Simulation summary

| compound | system | theory | remark | SAM thickness (uncoated surface's top atom to molecules' top atom, H atoms excluded) [angstrom] |
|---|---|---|---|---|
| uncoated hexagonal La2O3 (0001) | ordered monolayer of the sulfonic acid C6H6O3S (R-SO3H → RSO3* + H*, R = phenyl, H* on a surface anion), coverage 2.99 molecules nm⁻², 2 per surface cell | rev-vdW-DF2 | this kind of calculation missed its lab check; includes a rearrangement of the surface | 6.7 |